Calculated properties

When a (110)-oriented surface of Fe-Co compound Fe6Co (I4/mmm) (7.9 Å thick film) is calculated with r2SCAN, the DOS near EF (about ±0.2 eV) is 0.810 states/eV per atom, the near-EF spin polarization is -66.74 % and the largest on-site spin moment is 3.040 Bohr magnetons.

When a (100)-oriented surface of Ti-Al compound Ti2Al5 (C2/m) (11.3 Å thick film) is calculated with r²SCAN-L, the DOS near EF (about ±0.2 eV) is 0.756 states/eV per atom.

When the Ti-Rh-Cu compound Ti6RhCu (I4/mmm) is calculated with HSE06, the DOS near EF (about ±0.2 eV) is 0.654 states/eV per atom.

When a (001)-oriented surface of Pt-Cu compound Pt2Cu3 (P4_2/m) (7.6 Å thick film) is calculated with HISS, the DOS near EF (about ±0.2 eV) is 0.287 states/eV per atom.

When a (100)-oriented surface of Cr-Pt-Ni compound CrPtNi3 (C2/m) (12.7 Å thick film) is calculated with HSE06, the DOS near EF (about ±0.2 eV) is 0.709 states/eV per atom.

When the (100) surface of V4Ru4Ni5 (I4/m) (13.8 Å film) is calculated with r²SCAN+rVV10, the DOS near EF (about ±0.2 eV) is 0.885 states/eV per atom.

We ran N12 on a slab model of the (001) surface of Mo-Ru compound MoRu6 (approximately 12 Å thick, {210} in cubic notation, with iron replacing the outermost ruthenium) and found that its DOS near EF (about ±0.2 eV) is 1.177 states/eV per atom, its near-EF spin polarization is -9.66 % and its largest on-site spin moment is 2.264 Bohr magnetons.

When a (10-10)-oriented surface of Ag2CrO2 (silver chromium oxide) (P-3m1) (7.6 Å thick film) is calculated with HSE06, the DOS near EF (about ±0.2 eV) is 0.134 states/eV per atom, the near-EF spin polarization is 37.10 % and the largest on-site spin moment is 2.613 Bohr magnetons.

We ran optPBE-vdW on a (100)-oriented surface of Hf-Rh-Co compound Hf3RhCo2 (Cmmm) (9.0 Å thick film) and found that its DOS near EF (about ±0.2 eV) is 0.661 states/eV per atom.

We ran PBEsol on a (100)-oriented surface of DyNi2Si2 (dysprosium nickel silicide) (I4/mmm) (5.9 Å thick film) and found that its DOS near EF (about ±0.2 eV) is 1.807 states/eV per atom, its near-EF spin polarization is -66.97 % and its largest on-site spin moment is 4.747 Bohr magnetons.

When a (10-10)-oriented surface of Rh-Co compound Rh2Co (P-3m1) (9.1 Å thick film) is calculated with r2SCAN, the DOS near EF (about ±0.2 eV) is 1.251 states/eV per atom, the near-EF spin polarization is -18.54 % and the largest on-site spin moment is 2.219 Bohr magnetons.

We ran HISS on a (100)-oriented surface of LaNiRuGe2 (lanthanum nickel ruthenium germanide) (I-4m2) (12.2 Å thick film) and found that its DOS near EF (about ±0.2 eV) is 0.260 states/eV per atom.

When a (010)-oriented surface of Pt-Au-Ag compound PtAu4Ag (Cmc2_1) (14.8 Å thick film) is calculated with rMS-RPBEl, the DOS near EF (about ±0.2 eV) is 0.358 states/eV per atom.

We ran BEEF-vdW on a (110)-oriented surface of Ta-Rh-Al compound TaRh2Al (P4/mmm) (10.2 Å thick film) and found that its DOS near EF (about ±0.2 eV) is 0.670 states/eV per atom.

We ran optB88-vdW on the Ca-Pd-Ni compound Ca3PdNi (P2_1/m) and found that its DOS near EF (about ±0.2 eV) is 0.523 states/eV per atom.

When a (010)-oriented surface of Ir-Rh-In compound IrRh2In3 (Cmmm) (19.7 Å thick film) is calculated with r²SCAN+SOC, the DOS near EF (about ±0.2 eV) is 0.424 states/eV per atom.